Computed values

[mBEEF] Ta2Ge (I4/mcm), in the unit cell of Hf2Ge: density of states within about 0.2 eV of the Fermi level = 0.638 states/eV per atom